Computed values

diamond-cubic Ge in Fd-3m, defect pair of a substitutional indium atom and a substitutional indium atom, net spin 1 μB at charge -1 and 0 μB at charge -2 by HSE06 hybrid DFT (remark: the pair isn't bound at some charges) → mass-weighted displacement ΔQ between the charge states (-1/-2) 2.33 amu^½ Å, largest displacement of an atom between the charge states (-1/-2) 0.08 Å
B occupying an interstitial site under the N-terminated (10-11) surface of epsilon-TaN, 1.2 B atoms/nm², most stable site 2.15 to 4.3 Å deep by rev-vdW-DF2 → vibrational frequency of B in the fixed host (lowest of three modes) 427 cm⁻¹, vibrational frequency of B in the fixed host (middle of three modes) 850 cm⁻¹, vibrational frequency of B in the fixed host (highest of three modes) 865 cm⁻¹
amorphous Ga-Zn-O with Ga:Zn = 2:1, O atom (bonded to 2 Ga and 1 Zn; 3.08 Å from the defect) at an O vacancy holding two H (charge +2; as one H on metal and a hydroxyl; the missing O was bonded to 2 Ga and 1 Zn; nearest metals Zn at 1.7 Å, Ga at 1.8 Å, Ga at 3.1 Å, Ga at 3.3 Å and Ga at 3.3 Å) by r2SCAN meta-GGA (remark: not checked against measurements; a learned potential made the glass; includes a lasting rearrangement of the glass; without the cell's charged background, about 0.2 eV higher per unit of positive charge; with the core hole its sign may differ) → initial-state O 1s binding-energy shift (relative to its element's mean in the defect-free film) -0.28 eV, initial-state O 1s binding-energy shift (relative to the same atom without the defect) -0.15 eV
antipolar orthorhombic (Pbca) HfO2 with Al on 12.5% of the cation sites and compensating vacancies on 3.12% of the O sites, clamped to the polar phase's (001) plane at -2% biaxial strain, in its own lowest orientation, one quasi-random Hf28Al4O62 cell by r2SCAN meta-GGA (remark: not checked against measurements) → shortest edge of the pseudocubic cell 4.883 Å, middle edge of the pseudocubic cell 5.064 Å, longest edge of the pseudocubic cell 5.172 Å
tellurantimony (Sb2Te3), interstitial iron by r2SCAN+rVV10 with HSE06 band edges (remark: an unsure finite-size correction; a lower state may be missing; spin-orbit coupling matters here, and is left out; less sure for a partly filled d or f shell; a charge may not be stable; this method missed its lab check) → transition level above valence band (+2/+1) 0.10 eV, transition level below conduction band (+2/+1) 0.33 eV
gaseous AcOtBu, name: tert-butyl acetate by binary-encounter-Bethe (BEB) theory on G0W0 levels//ωB97X-D3(BJ) (remark: not checked against measurements) → total electron-impact ionization cross section at 12 eV 0.210 Å², total electron-impact ionization cross section at 15 eV 1.53 Å², total electron-impact ionization cross section at 20 eV 5.63 Å², total electron-impact ionization cross section at 30 eV 12.0 Å², total electron-impact ionization cross section at 50 eV 17.7 Å², total electron-impact ionization cross section at 70 eV 19.1 Å²
pristine Rh(111), band of the symmetric C-H stretch of CH3 bonded to In (2 modes per cell) at the reacting site after the step InMe3 → InMe2* + Me*, 1.0 nm² cell by DFT (PBEsol) (remark: not checked against measurements; the product may have lower forms) → infrared intensity (per cell, field normal to the surface) 7.3 km/mol
HfZrO4 in Pc, W on Hf's site next to interstitial H, polar orthorhombic phase, Hf and Zr in alternate (001) planes, charge +1, spin 1, about C1 symmetry, nucleus: O with 1 W at 2.07 Å, 2 Zr at 2.15 to 2.28 Å and 1 Hf at 2.23 Å, 2.07 Å from the atom with the most spin by PBEsol on HSE06 geometries (remark: the sign means little, as η is near 1) → quadrupole coupling eQVzz/h of ¹⁷O 1.55 MHz
MoO2Cl2 adsorbed on the clean m-ZrO2(001) surface, coverage 0.93 per nm², reacted: split into MoO2Cl (on O and Zr) and Cl (on Zr), 1 Mo-Cl bond opened by HSE06-D3//r2SCAN+rVV10 (remark: not checked against measurements; the surface is metastable, as it has a lower form; other products may be lower) → reactive adsorption energy from the gas (negative if exothermic) -4.00 eV
C in Fd-3m, substitutional iron atom, charge -1, spin 1/2, about C3v symmetry, nucleus: C with 4 C at 1.49 to 1.55 Å, 2.64 Å from the atom with the most spin, mean of 3 alike by DD-PBE0 on HSE06 geometries → isotropic ¹³C hyperfine coupling a 16.8 MHz, axial ¹³C hyperfine coupling b (A∥ = a + 2b) 1.85 MHz, net spin on the atom (in its Voronoi cell) 0.019 electrons
bare Ru(10-10), ordered monolayer of the carboxylic acid C13H26O2 (R-COOH → RCOO* + ½ H2, R = dodecyl), 4.36 molecules per nm², 1 per cell by rev-vdW-DF2 (remark: this kind of calculation missed its lab check) → monolayer thickness (from the uncoated surface's top atom to the molecules', not counting H) 14.4 Å
NiSi in Pnma, F-O pair (F off-centre on a vacant Si site and O off-centre on a vacant Ni site), MnP type structure, 96-site supercell, 4.93 Å apart, on lattice sites 3.75 Å apart, sharing no host neighbours, F beside 3 Ni, O beside 3 Si by r2SCAN meta-GGA → change in the relaxation volume on pairing 0.4 Å³, largest displacement of a host atom 0.35 Å, Bader charge of F -0.74 e, shortest F-Ni distance 2.01 Å, displacement of F off the lattice site 0.65 Å, Bader charge of O -1.73 e
LaCl3 bulk phase in P63/m, etch reaction LaCl3(s) + 2 THF(g) → LaCl3(THF)2(g) by HSE06-D3(BJ)//r2SCAN+rVV10 (remark: only r2SCAN+rVV10 has a lab check's verdict) → overall reaction energy per atom removed 1.28 eV
CH3CH(CH3)OH* → CH3CH(CH3)O* + H* on Mo(110) precovered with 2.7 CH2CHCH2/nm², 1.12 nm² cell by optB88-vdW//rev-vdW-DF2 (remark: the same calculation in rev-vdW-DF2 missed its lab check on clean surfaces' barriers; the barrier may be too high, as the path starts above the reactants' lowest state) → activation barrier from the adsorbed reactant 0.48 eV, energy of the transition state less that on the clean surface, both relative to the gas 0.44 eV
metathesis reaction TaCl5 + Ga(CH3)3 → Ta(CH3)Cl4 + Ga(CH3)2Cl in the gas phase by ωB97X-D3(BJ) → reaction entropy at 298 K and 1 bar 14.8 J/(mol K), zero-point contribution to the reaction enthalpy 1.7 kJ/mol
amorphous In-Ga-O with In:Ga = 1:2, O atom (bonded to 3 Ga; to 4 Ga without the defect; 1.59 Å from the defect) at an O vacancy (charge 0; the missing O was bonded to 1 In and 2 Ga; nearest metals Ga at 1.7 Å, In at 1.8 Å, Ga at 2.4 Å, Ga at 3.4 Å and Ga at 3.4 Å) by r2SCAN meta-GGA (remark: such values missed their lab check; a learned potential made the glass; it may ionize in a larger cell) → quadrupole coupling C_Q of ¹⁷O 5.57 MHz, field-gradient asymmetry η 0.15